{"compound": "InGaZnO4", "space_group": "P2/m", "system": "Si on Ga's site next to a vacancy of Ga, Ga and Zn ordered in rows, charge -1, spin 1/2, about C1 symmetry", "method": "DD-PBE0 on HSE06 geometries", "remark": "this charge is never the stable one", "total spin population on the Ga atoms [electrons]": -0.01, "total spin population on the In atoms [electrons]": 0.00, "total spin population on the O atoms [electrons]": 0.99, "total spin population on the Si atoms [electrons]": 0.00, "total spin population on the Zn atoms [electrons]": 0.02}
{"compound": "GaN", "system": "Ga-site vacancy, net charge -1, S = 1 spin state, roughly Cs-symmetric", "method": "DD-PBE0 on HSE06 geometries", "total spin population on the Ga atoms [electrons]": -0.02, "total spin population on the N atoms [electrons]": 2.02}